First-principles data

r²SCAN gives an O atom (bonded to 2 In, 1 Ga and 1 Zn; 3.43 Å from the defect) at an O vacancy (charge +2; the missing O was bonded to 2 In and 1 Zn; nearest metals Zn at 2.0 Å, In at 2.1 Å, In at 2.3 Å, Zn at 2.7 Å and Zn at 3.1 Å) in amorphous InGaZnO4 (remark: not checked against measurements; a learned potential made the glass; without the cell's charged background, about 0.2 eV higher per unit of positive charge; with the core hole its sign may differ) an O 1s binding energy shift without final-state effects, relative to the O average in the defect-free film of 0.25 eV and an initial-state O 1s core-level binding energy shift relative to the same atom in the defect-free structure of -0.12 eV.